Calculated properties

Task: estimate the optB88-vdW result for the rhombohedral ordered Sc<sub>0.75</sub>Al<sub>0.25</sub>N (11-20) surface [R-3m] (film 4.6 angstroms in thickness).
Answer: E<sub>vac</sub> − E<sub>VBM</sub> 3.7 eV

Q: What does PBE+D3(BJ) give for a two-dimensional crystal of monoclinic ScSbTe<sub>3</sub> [P2/m] (3L)?
A: The E<sub>vac</sub> − E<sub>VBM</sub> is 5.1 eV.

Task: estimate the HSE06@PBE result for the tetragonal germanium dioxide (101) surface (film 7.3 angstroms in thickness).
Answer: E<sub>vac</sub> − E<sub>VBM</sub> 8.6 eV

Task: estimate the DFT (LDA) result for the wurtzite indium arsenide (10-10) surface (film 14.9 angstroms in thickness).
Answer: E<sub>vac</sub> − E<sub>VBM</sub> 4.9 eV
Measurements on InAs (F-43m) find an ionisation energy of 5.42 eV.

Task: estimate the DFT-PBE result for a film with its surfaces parallel to the (110) planes of gallium nitride (GaN) (≈11 Å thick, Ga → In substitution at the outermost Ga sites).
Answer: E<sub>vac</sub> − E<sub>VBM</sub> 4.7 eV

Q: What does HSE06@PBE give for the monoclinic Al<sub>2</sub>GaIn<sub>2</sub>P<sub>5</sub> (010) surface [Cm] (film 6.0 angstroms in thickness)?
A: The E<sub>vac</sub> − E<sub>VBM</sub> is 5.9 eV.

Q: What does HSEsol give for the chalcopyrite silver indium selenide (110) surface [I-42d] (film 8.8 angstroms in thickness)?
A: The E<sub>vac</sub> − E<sub>VBM</sub> is 6.3 eV.

Task: estimate the MS2 result for a (110) slab of cubic boron nitride (BN) [F-43m] (film 3.8 angstroms in thickness).
Answer: E<sub>vac</sub> − E<sub>VBM</sub> 6.4 eV

Q: What does PBE+D3(BJ) give for a (110) slab of orthorhombic lithium metasilicate (Li<sub>2</sub>SiO<sub>3</sub>) [Cmc2<sub>1</sub>] (film 4.6 angstroms in thickness)?
A: The E<sub>vac</sub> − E<sub>VBM</sub> is 6.5 eV.

Q: What does PBE+D3(BJ) give for the (010) surface of Ga2GeSiO7 [Cm] (8.1 Å film)?
A: The E<sub>vac</sub> − E<sub>VBM</sub> is 7.5 eV.

Task: estimate the rSCAN result for the tetragonal Ga<sub>3</sub>AsSb<sub>2</sub> (100) surface [I-4m2] (film 4.2 angstroms in thickness).
Answer: E<sub>vac</sub> − E<sub>VBM</sub> 5.0 eV

Task: estimate the DFT-PBEsol result for the monoclinic SnGe<sub>2</sub>SeTe<sub>2</sub> (010) surface [Cm] (film 10.4 angstroms in thickness).
Answer: E<sub>vac</sub> − E<sub>VBM</sub> 4.6 eV